{"compound": "tetragonal RbAuO(110) surface", "space_group": "I4/mmm, No. 139", "system": "d_slab = 7.0 Å", "method": "DFT-LDA", "E_vac − E_VBM [eV]": 3.4}
{"compound": "trigonal HfZr2S6(11-20) surface", "space_group": "P-3m1, No. 164", "system": "d_slab = 7.0 Å", "method": "DFT (PBEsol)", "E_vac − E_VBM [eV]": 5.6}
{"compound": "tetragonal strontium magnesium tungstate(100) surface", "system": "d_slab = 8.3 Å", "method": "DFT (r2SCAN)", "E_vac − E_VBM [eV]": 5.5}
{"compound": "rhombohedral InGaSSe", "space_group": "R3m, No. 160", "system": "free-standing 2D crystal, 1L", "method": "PBE0@PBE", "remark": "doubtful", "E_vac − E_VBM [eV]": 6.8}